Simulation summary

crystal & symmetry & case & theory & remark & result & measured \\
\hline
ordered Sc$_{0.25}$In$_{0.5}$Al$_{0.25}$N & Pm, #6 & - & LDA & - & formation energy -1.00 eV/atom & - \\
RbCuC$_{2}$ & P4$_{2}$/mmc, #131 & Ge$_{C}$, 1 out of 16 & B3PW91 & - & calculated widest gap near the Fermi level 2.518 eV; calculated gap between filled and empty levels 2.518 eV & - \\
ScMn$_{2}$Ga$_{4}$ & I4/mmm, #139 & (101)-oriented surface, film thickness 7.9 Å & r2SCAN & - & surface energy 1.08 J/m2 & - \\
ZrCu$_{2}$Sn & P6$_{3}$/mmc, #194 & (10-10)-oriented surface, film thickness 7.4 Å & PBEsol & - & work function 3.60 eV & - \\
YTiCu$_{3}$Pd$_{3}$ & Pm, #6 & - & SevenNet-l3i5 (machine-learned potential) & doubtful: the cell and its end members may not have kept one structure & energy of mixing from YTiPd6 and YTiCu6 in the Pmm2 structure -49.15 meV/atom & - \\
CuPtF$_{6}$ & P-1, #2 & - & HSE06 & doubtful & calculated widest gap near the Fermi level 3.493 eV & - \\
clausthalite (lead selenide) & - & Zn$_{Pb}$, 1 out of 16 & r²SCAN+rVV10 & - & calculated widest gap near the Fermi level 0.557 eV; calculated gap between filled and empty levels 0.557 eV & undoped PbSe (rocksalt, Fm-3m): band gap = 0.26 eV (direct) \\
Y2GaSnGe & Cm & - & MACE-MPA-0 (machine-learned potential) & - & shear modulus (Hill average) 33.73 GPa; Young's modulus (Hill average) 86.73 GPa; energy of mixing from Y2GaGe2 and Y2GaSn2 in the Immm structure 17.43 meV/atom; Poisson's ratio (Hill average) 0.286; longitudinal speed of sound in a polycrystal 4.297 km/s; transverse speed of sound in a polycrystal 2.354 km/s & - \\
ordered Mg$_{0.125}$Zn$_{0.875}$O & I-42m, #121 & neutral Li$_{i}$, 32-atom supercell, referenced to the pure elements & r2SCAN & - & formation energy -0.10 eV & - \\
K2MoCl4Br2 & C2/m & - & HSE06 & - & volume 30.2 Å³/atom & - \\
GeSc$_{2}$Te$_{4}$ & I-4m2, #119 & (100)-oriented surface, film thickness 5.9 Å & HSE06 & - & calculated band gap 1.42 eV & - \\
Mg$_{4}$PtPdGe$_{2}$ & P-6m2, #187 & (11-20)-oriented surface, film thickness 4.4 Å & PET-MAD-S 1.6 (machine-learned potential) & - & surface energy 1.00 J/m2 & - \\
Ca$_{2}$Pd$_{3}$ & P4/mbm, #127 & (100)-oriented surface, film thickness 3.5 Å & HSE06 & - & density of states within about 0.2 eV of the Fermi level 0.376 states/eV per atom & - \\
ordered MoSe$_{0.5}$Te$_{1.5}$ & P2/m, #10 & 2D slab, 1 layer thick & HSE06 & doubtful & electron affinity 3.56 eV & - \\
rubidium hydrosulfide & R3m, #160 & (11-20)-oriented surface, film thickness 7.7 Å & MVS & - & calculated smallest direct gap 4.010 eV & - \\
BaAgZn$_{2}$ & R-3m, #166 & (11-20)-oriented surface, film thickness 6.7 Å & PBEsol & - & work function 3.16 eV & - \\
MgAl$_{2}$GeN$_{4}$ & Pm, #6 & neutral Mg$_{Ge}$, 32 atoms/cell & r2SCAN & doubtful & largest spin moment on one atom 0.747 μB & - \\
ordered Sn$_{0.25}$Ge$_{0.75}$S$_{0.5}$Se$_{0.5}$ & R3m, #160 & (11-20)-oriented surface, film thickness 5.9 Å & r2SCAN & - & electron affinity 4.08 eV & - \\
MgPd$_{7}$As$_{2}$Te$_{2}$ & I4/mmm, #139 & - & HSEsol & - & density of states within about 0.4 eV of the Fermi level 0.323 states/eV per atom & - \\
Zr3Se2 & I4/mmm & - & HSE06 & - & calculated band gap 0.00 eV & - \\
Ta$_{7}$Mo & Pmmm, #47 & neutral Ta$_{Mo}$, 32 atoms/cell & r2SCAN & - & density of states within about 0.4 eV of the Fermi level 1.151 states/eV per atom & - \\
La$_{2}$PtSe & R-3m, #166 & - & BEEF-vdW & - & density of states within about 0.2 eV of the Fermi level 0.651 states/eV per atom & - \\
RuCu8Al3 & P3m1 & neutral Al vacancy (next to 13 Cu and 1 Ru), 48-atom cell, from the pure elements & r²SCAN+SOC & doubtful: it includes the strain energy of another functional's geometry & formation energy 2.10 eV & - \\
MgLaPd4In2 & R-3m & (11-20) surface, 9.1 Å film & LDA & doubtful: it includes the strain energy of another functional's geometry & surface energy 1.28 J/m2 & - \\
Sc$_{3}$GaO$_{6}$ & R-3, #148 & Sn$_{Ga}$ (site 1 of 2), 1 out of 4 & HSE06 & - & calculated widest gap near the Fermi level 6.165 eV; calculated gap between filled and empty levels 0.000 eV & - \\
KRhS$_{2}$ & C2/m, #12 & - & HSE06 & - & calculated band gap 2.28 eV & - \\
CeOsSi3 & I4mm & (100) surface, 10.4 Å film & r2SCAN & - & mean distance to the nearest neighbour 2.485 Å; distance between the film's outermost nuclei 8.471 Å; shortest distance between two atoms 2.292 Å & - \\
CaAl2Se4 & I422 & (100) surface, 3.7 Å film & HSE06 & - & surface energy 0.17 J/m2 & - \\
BaSr$_{2}$Ag$_{3}$O$_{6}$ & C2/m, #12 & - & SevenNet-l3i5 (machine-learned potential) & - & volume 16.2 Å³/atom & - \\
Ti$_{3}$CoZn$_{2}$ & P4/mmm, #123 & (101)-oriented surface, film thickness 11.5 Å & r2SCAN & doubtful & mean distance to the nearest neighbour 2.553 Å; distance between the film's outermost nuclei 11.05 Å; shortest distance between two atoms 2.269 Å & - \\
RbGeF$_{2}$Cl & P2$_{1}$/m, #11 & neutral V$_{Rb}$, 40 atoms/cell & r2SCAN & doubtful & largest shift of a host atom 0.665 Å & - \\
2H-VSe2 & P63/mmc & sheet, 3 layers & HSE06+D3(BJ) & - & largest spin moment on one atom 1.363 μB & - \\